## In$_{3}$GaAs$_{3}$P in Cm, monoclinic
HSE06 results
calculated band gap: 0.78 eV

## BaRa2In3Si3H3 in R3
PET-MAD-S 1.6 (machine-learned potential) results
average volume per atom: 24.9 Å³ per atom

## Cd$_{5}$OTe$_{4}$ in I-4m2, tetragonal, under an applied pressure of 0.5 GPa
r2SCAN results
m$_{e}$*: 0.08 mₑ

## LiAcFeH6 in P3m1, -1% uniaxial strain along [0001]
HSE06 results
calculated smallest valence-to-conduction band gap at the same k-point: 2.817 eV
strain-induced change in total energy: 0.358 meV atom⁻¹
longitudinal stress in uniaxial tension (+) or compression (−): -0.994 GPa

## Au$_{2}$CdSiS$_{3}$Te in Cm, monoclinic
HSE06 results
m$_{e}$*: 0.34 mₑ

## Ta$_{2}$HfGe$_{3}$C$_{6}$ in P3m1, trigonal
PBEsol results
average DOS within approximately ±0.4 eV of the Fermi level: 0.302 states/eV per atom
isotropic shear modulus μ (Hill approximation): 69.07 GPa
E$_{VRH}$: 183.6 GPa
single-crystal elastic constant C11: 315.9 GPa
single-crystal elastic constant C12: 104.9 GPa
single-crystal elastic constant C13: 108.0 GPa

## zinc aluminum selenide in R3m, rhombohedral
vdW-DF3-opt2 results
remark: doubtful: it includes the strain energy of another functional's geometry
enthalpy of formation: -0.74 eV per atom

## Ag9Al5Zn in R3
PBEsol results
average DOS within approximately ±0.4 eV of the Fermi level: 0.305 states/eV per atom